| formula | case | method | remark | z of the middle anion minus the mean metal z at s = 2.57 Å [Å] | z of the middle anion minus the mean metal z at s = 2.95 Å [Å] | z of the middle anion minus the mean metal z at s = 3.33 Å [Å] | z of the middle anion minus the mean metal z at s = 3.59 Å [Å] | z of the middle anion minus the mean metal z at s = 3.91 Å [Å] | z of the middle anion minus the mean metal z at s = 4.18 Å [Å] |
|---|---|---|---|---|---|---|---|---|---|
| monolayer AlInS₃ in the α-In₂Se₃ structure with atomic sequence S–Al–S–In–S from bottom to top | reaction coordinate s = path length over all atoms, coherent switching at fixed lattice starting with the fourfold metal below and sixfold above, polar form: fourfold metal below | r2SCAN+rVV10 | not checked against measurements | -0.17 | -0.28 | -0.36 | -0.40 | -0.44 | -0.46 |